At the v2-sregTM level, the (100) Ca1 Ga2 Sn1 surface in Pnma (thickness t = 10.7 Å) (remark: doubtful) shows a near-Fermi-level density of states (DOS, window half-width ≈ 0.2 eV) of 0.336 states/eV per atom. According to r2SCAN meta-GGA, Co substituting for Rh in ScRhPtSn in I-4m2 (1 in 8) has an energy of substitution of 1.09 eV. According to r2SCAN meta-GGA, the (110) Br4 Cl2 Ti1 Tl2 surface in C2/m (thickness t = 11.5 Å) has a calculated direct band gap of 1.971 eV. According to GGA-PBEsol, a neutral zirconium-on-hafnium antisite defect (site 2 of 3) in C2 Hf3 Sn2 Zr1 in P3m1 (pure-element reservoirs, 32-atom supercell) has a defect formation energy of -0.10 eV. According to HISS, Mg5HfAu6 in C2/m has a calculated energy band gap of 0.00 eV. According to HSE06 hybrid DFT, the (001) Ag1 Cu4 surface in C2/m (thickness t = 8.2 Å) has a WF of 4.23 eV. According to GGA-PBEsol, the neutral beryllium vacancy in Be2 F5 Rb1 in C2 (32 atoms/cell) has a calculated energy of the lowest unoccupied state relative to the highest occupied state of 1.026 eV. According to HSE06 hybrid DFT, Rb2 S4 Sn2 Sr1 in C2/m has a formation energy from the elements of -1.14 eV/atom. At the AM05 level, CoPtCu3 in Cm shows a calculated energy band gap of 0.00 eV. According to r2SCAN meta-GGA, the (010) Al1 Ir1 La1 surface in Pnma (thickness t = 6.4 Å) has a near-Fermi-level density of states (DOS, window half-width ≈ 0.2 eV) of 0.530 states/eV per atom. At the MGGAC level, Ag4 Mg5 Zn1 in P4/mmm shows a calculated energy band gap of 0.00 eV. According to SevenNet-0 (machine-learned potential), Au3 In1 Sn3 in R$\bar{3}$ has an elastic stiffness c44 of 1.09 GPa and a ν (Hill average) of 0.470. At the MGGAC level, In1 Ni5 Te1 in P4/mmm shows a near-Fermi-level density of states (DOS, window half-width ≈ 0.4 eV) of 0.580 states/eV per atom. According to GGA-PBEsol, the (110) Bi1 Nb1 Zr2 surface in P4/mmm (thickness t = 7.8 Å) has a surface energy γ of 1.39 J/m^2. At the r2SCAN meta-GGA level, a gallium substitutional on zinc in Hf1 Pd9 Zn2 in P4/mmm (site fraction 1/4) shows a near-Fermi-level density of states (DOS, window half-width ≈ 0.4 eV) of 0.710 states/eV per atom. At the r2SCAN meta-GGA level, a neutral mercury-on-tellurium antisite defect (next to 3 Hg and 1 Zn) in Hg2 Mg1 Te4 Zn1 in R3m (32 atoms/cell) shows an avg. 1NN radial relaxation around the defect (+ outward, − inward) of 0.014 Å and a maximum host-atom displacement Δr$_{max}$ of 0.265 Å. At the HSE12s level, a (100)-oriented film of Al1 Y2 Zn2 (with a thickness of about 10 Å, orientation given in the ordered crystal's own axes) shows a near-Fermi-level density of states (DOS, window half-width ≈ 0.2 eV) of 0.802 states/eV per atom. At the r2SCAN+D3(BJ)-ATM level, the (010) Sb5 Sc6 Se1 surface in C2/m (thickness t = 18.3 Å) shows a surface energy γ of 1.28 J/m^2. According to HSEsol, the (001) cobalt phosphoselenide surface in P2$_{1}$3 (thickness t = 8.3 Å) has an electron affinity (EA) of 4.65 eV. At the GGA-PBEsol level, Cu3InSe4 in I-42m shows a B$_{0}$ of 72 GPa. According to r2SCAN+SOC, the (110) K2 P1 Rb1 surface in Fm$\bar{3}$m (thickness t = 14.0 Å) has a surface energy γ of 0.33 J/m^2. At the GGA-PBEsol level, a substitutional yttrium atom in bcc elemental tantalum (site fraction 1/32) shows a near-Fermi-level density of states (DOS, window half-width ≈ 0.4 eV) of 1.292 states/eV per atom. According to N12-SX, the neutral tin vacancy in a sheet of Mn1 S4 Sn1 (36 atoms/cell) has a calculated largest gap near E$_{F}$ of 1.022 eV, a calculated energy of the lowest unoccupied state relative to the highest occupied state of 1.022 eV, a total spin magnetic moment of the cell of 18 Bohr magnetons and a largest local magnetic moment (spin contribution) of 2.999 Bohr magnetons. According to PET-OMat-S (machine-learned potential), a neutral N interstitial in MgRhSi2 in Cmcm (32-atom cell, from the pure elements) has a defect formation energy of -0.27 eV. At the HSE12 level, the (100) Cr8 N1 surface in P4$_{2}$/mnm (thickness t = 12.4 Å) shows a calculated energy band gap of 0.00 eV. According to PET-OMat-S (machine-learned potential), the (11$\bar{2}$0) Al4 Ir2 Rh1 Ti1 surface in R$\bar{3}$m (thickness t = 4.3 Å) (remark: not the ground state) has a surface energy γ of 1.45 J/m^2. At the r2SCAN meta-GGA level, Ga substituting for Si in Ti2SiGe3 in C222 (1 in 6) shows a cell length a of 4.983 Å, a lattice parameter b of 8.535 Å, a c of 8.719 Å, a ⟨d⟩ from the doped site to its 10 NNs of 2.773 Å and a per-atom volume change ΔV/V$_{0}$ of 0.639 %. At the r2SCAN+SOC level, a germanium substitutional on aluminum (next to 2 P and 2 Sb) in Al2 Ga4 P3 Sb3 in Cm (site fraction 1/6) shows an energy of substitution of 1.71 eV. According to r2SCAN0, In substituting for Pb (site 2 of 2) in Pb2TiSnO6 in R3 (1 in 8) has a calculated largest gap near E$_{F}$ of 3.144 eV, a calculated energy of the lowest unoccupied state relative to the highest occupied state of 0.824 eV, a total spin magnetic moment of the cell of 1 Bohr magnetons and a largest local magnetic moment (spin contribution) of 0.243 Bohr magnetons. At the DFT-LDA level, the (100) Al4 Cr1 surface in I4/m (thickness t = 9.7 Å) (remark: doubtful: it includes the strain energy of another functional's geometry) shows a surface energy γ of 1.92 J/m^2. According to r2SCAN meta-GGA, Ge2 Mn1 Nb5 in P$\bar{4}$m2 (remark: doubtful: a missing or small moment may come from starting with too little spin, or none) has a formation energy from the elements of -0.24 eV/atom. At the r2SCAN meta-GGA level, the (11-20) surface of Ti2Co2NiSi4 in P-3m1 (5.7 Å film) shows a surface energy γ of 1.92 J/m^2.